DFT results

When Pt2Rh3W3 [Pmmm, #47] is calculated with r2SCAN meta-GGA, the imaginary dielectric function ε2 (interband only) at 3 eV is 24 and the imaginary dielectric function ε2 (interband only) at 5 eV is 11.